First-principles data

formula, space group, theory, remark, result
NbTa5, "P-3m1, No. 164", r²SCAN, -, density ρ 15.27 g/cm³; ⟨dNN⟩ 2.847 Å; cell length a 4.683 Å; unit cell dimension c 5.715 Å; average distance from the Nb site to its 8 nearest neighbors 2.857 Å
CoPd2RuGe8, C2, PET-OMat-S (machine-learned potential), -, formation energy from the elements -0.18 eV atom⁻¹
Ca2ScBiO6, Fm-3m, TM, doubtful, electron effective mass m* 0.39 m0
HgSe2Zn, "Cm, No. 8", vdW-DF-cx, doubtful: it includes the strain energy of another functional's geometry, relative energy taking the Cm atomic ordering with 58% unlike-species pairs as zero 21.46 meV per atom
Ag2AuSbTe4, "I-42m, No. 121", MACE-MPA-0 (machine-learned potential), -, lowest q = 0 optical phonon frequency ν_opt (minus sign if imaginary) 26.14 cm-1
Ag2AuPd4, "Immm, No. 71", r²SCAN, -, cell volume per atom 15.9 Å3/atom
As6Ga5In2P, "R3m, No. 160", GGA-PBEsol, -, cell volume per atom 23.8 Å3/atom
Pt5Cu7, Cmmm, GGA-PBEsol, -, lowest q = 0 optical phonon frequency ν_opt (minus sign if imaginary) 50.89 cm-1